DFT results

Calculations on the dilute limit of Mg doping in MgZr15Si16 (magnesium zirconium silicide) (Cm) with r²SCAN yield a dopant heat of solution ΔH_sol of 0.53 eV, a dopant ΔH_sol at saturation of 0.83 eV, an impurity relaxation volume Ω_rel of 0.2 Å3 and a dopant–vacancy binding energy of 0.19 eV. With r²SCAN, we obtain for the dilute limit of Ir doping in Mo24IrSi7 (molybdenum iridium silicide) (Im-3) a dopant heat of solution ΔH_sol of -0.19 eV, a dopant ΔH_sol at saturation of 0.49 eV, an impurity relaxation volume Ω_rel of 3.6 Å3 and a dopant–vacancy binding energy of -0.08 eV. Calculations on the dilute limit of W doping in Ti15WSi16 (titanium tungsten silicide) (Cm) with r²SCAN yield a dopant heat of solution ΔH_sol of -0.01 eV, a dopant ΔH_sol at saturation of 0.56 eV, an impurity relaxation volume Ω_rel of -2.8 Å3 and a dopant–vacancy binding energy of 0.32 eV.